Computed values

| Crystal | System | Theory | Remark | Result |
|---|---|---|---|---|
| SiF adsorbed on Mo(110) | A = 1.12 nm² | RPBE//rev-vdW-DF2 | - | average formation energy ΔE_form per adsorbed species at 0.9 adsorbates/nm², with gaseous HF, SiH4 and H2 as references -2.26 eV; average formation energy ΔE_form per adsorbed species at 3.6 adsorbates/nm², with gaseous HF, SiH4 and H2 as references -2.30 eV; average formation energy ΔE_form per adsorbed species at 7.1 adsorbates/nm², with gaseous HF, SiH4 and H2 as references -2.22 eV; average formation energy ΔE_form per adsorbed species at 8.9 adsorbates/nm², with gaseous HF, SiH4 and H2 as references -2.06 eV; average formation energy ΔE_form per adsorbed species at 10.7 adsorbates/nm², with gaseous HF, SiH4 and H2 as references -1.91 eV; average formation energy ΔE_form per adsorbed species at 12.5 adsorbates/nm², with gaseous HF, SiH4 and H2 as references -1.65 eV |
| an adlayer of dmpd on Ru(0001) | 1.59 nm² cell, dmpd: 2,4-dimethylpentadienyl | r2SCAN+rVV10//rev-vdW-DF2 | not checked against measurements | mean energy of formation per adsorbate from CH4(g) and H2(g) at 0.6 per nm² 4.29 eV; mean energy of formation per adsorbate from CH4(g) and H2(g) at 1.3 per nm² 4.48 eV; mean energy of formation per adsorbate from CH4(g) and H2(g) at 1.9 per nm² 4.61 eV; mean energy of formation per adsorbate from CH4(g) and H2(g) at 2.5 per nm² 5.05 eV; mean energy of formation per adsorbate from CH4(g) and H2(g) at 3.8 per nm² 6.28 eV |
| cyclopentadienyl adsorbates on iridium (211) | A = 1.82 nm² | RPBE//rev-vdW-DF2 | not checked against measurements | mean energy of formation per adsorbate from CH4(g) and H2(g) at 0.5 per nm² 4.91 eV; mean energy of formation per adsorbate from CH4(g) and H2(g) at 1.1 per nm² 4.95 eV; mean energy of formation per adsorbate from CH4(g) and H2(g) at 1.6 per nm² 5.09 eV; mean energy of formation per adsorbate from CH4(g) and H2(g) at 2.2 per nm² 5.19 eV; mean energy of formation per adsorbate from CH4(g) and H2(g) at 2.7 per nm² 5.65 eV; mean energy of formation per adsorbate from CH4(g) and H2(g) at 3.3 per nm² 6.11 eV |
| layer of O adatoms on the Si-terminated C49-TiSi2(021) surface (a < c < b setting) | A = 1.36 nm² | optB88-vdW//rev-vdW-DF2 | not checked against measurements; the surface itself rearranges; lies above a mixture of thinner and denser layers in rev-vdW-DF2 | ΔEf per adsorbate at 9.6 nm^-2 vs. O2(g), mean -3.72 eV; ΔEf per adsorbate at 11.1 nm^-2 vs. O2(g), mean -3.72 eV |
| adsorbed SiCl on the Co/Si-terminated (110) surface of CoSi2 | A = 1.21 nm² | optB88-vdW//rev-vdW-DF2 | not checked against measurements; lies above a mixture of thinner and denser layers in rev-vdW-DF2 | average formation energy ΔE_form per adsorbed species at 3.3 adsorbates/nm², with gaseous SiH4, HCl and H2 as references -1.55 eV; average formation energy ΔE_form per adsorbed species at 4.9 adsorbates/nm², with gaseous SiH4, HCl and H2 as references -1.57 eV; average formation energy ΔE_form per adsorbed species at 8.2 adsorbates/nm², with gaseous SiH4, HCl and H2 as references -1.53 eV |